First-principles data

crystal & symmetry & expt. & method & result \\
\hline
Y$_4$CS$_3$ & I4/mmm & - & DFT (r2SCAN) & phonon-limited resistivity at 300 K along the most conductive direction (r2SCAN) 23.91 μΩ-cm; electron–phonon resistivity ρ$_e$-ph at 300 K times mass density 125.3 μΩ cm g/cm³ \\
Zr$_2$Pd$_2$InSb & I$\bar{4}$2d & - & vdW-DF3-opt2 & E$_{form}$ -0.73 eV atom⁻¹ \\
BaYInTe$_3$ & C2/m & - & DFT (PBE) & ρ$_{calc}$ 5.40 g/cm³; formation energy with respect to competing phases 38 meV per atom; cohesive energy 3.85 eV atom⁻¹ \\
MgPdAg & P4mm & - & DFT (r2SCAN) & E$_{form}$ -0.41 eV atom⁻¹ \\
Ta3H2S6 & Cmcm & - & optB86b-vdW & volume 16.3 Å^3/atom \\
ilmenite-type ZnTiO3 & R-3 & - & DFT (r2SCAN) & ω$_{max}$(Γ) without LO-TO splitting 704 1/cm; position of the strongest Raman peak between 120 and 400 cm⁻¹ 335 1/cm; scattering efficiency S of the strongest band at Raman shifts from 120 to 400 cm⁻¹ 395.5 10⁻⁹ per cm and steradian; total Raman dS/dΩ (non-LO modes, 120–400 cm⁻¹) 1112.8 10⁻⁹ per cm and steradian; area of the most intense Raman band in the 120–400 cm⁻¹ range as a percentage of the full-spectrum area 17 % \\
Na$_2$LiSb & F$\bar{4}$3m & - & DFT (PBE) & ρ$_{calc}$ 3.10 g/cm³; formation energy with respect to competing phases 40 meV per atom; cohesive energy 2.09 eV atom⁻¹ \\
Zr$_2$CS$_2$ & P$\bar{3}$m1 & - & DFT (r2SCAN) & net spin moment 0.00 μ_B/atom \\
Mg$_5$InGa & P4/mmm & - & DFT (r2SCAN) & formation energy with respect to competing phases 1 meV per atom; D(E$_F$) 0.30 per eV per atom \\
LaI3 & Cmcm & formation enthalpy -656.9 kJ/mol, or -1.702 eV/atom (298 K) & r²SCAN+D4 & E$_{form}$ -1.78 eV atom⁻¹ \\
Nb2OsPtSn2 intermetallic & P-4m2 & - & PET-OMAD, Reuss's bound at 300 K (on a structure that the potential relaxed and DFT didn't) & MLFF Reuss bound on the bulk modulus at T = 300 K 161 GPa \\
LaBi$_2$Te & Cmcm & - & rev-vdW-DF2 & ρ$_{calc}$ 8.49 g/cm³; D(E$_F$) 0.41 per eV per atom \\
Tl12V4As2O21 & P-31m & - & DFT (r2SCAN) & calculated VBM–CBM gap 2.85 eV \\
CsHfF5 & Cm & - & HSE06, on the structure from r²SCAN, of the electrons alone, at long wavelengths & refractive index n (HSE06) 1.503; birefringence Δn calculated with HSE06 0.035 \\
Ca2Al3O6 & I-43m & - & DFT (r2SCAN) & calculated Kane energy E$_P$ of the lowest direct interband transition 1.87 eV \\
BaGaH$_5$ & P6$_3$mc & - & DFT (r2SCAN) & volume 13.8 Å^3/atom \\